Computed values

- ZrTi₂SnSe₈ (P2/m): rev-vdW-DF2 volume 24 Å³/atom
- Hf2Zn3 (Cmcm), (001) surface, 4.2 Å film: HISS work function 4.0 eV
- MoSn₂ (I4/mcm), Al(Sn), substituted fraction x = 1/16: rSCAN density of states within about 0.4 eV of the Fermi level 0.478 states/eV per atom
- germylpotassium (Pm), Sb(Ge), substituted fraction x = 1/6: WC net spin moment of the cell 1 μB, largest spin moment on one atom 0.394 μB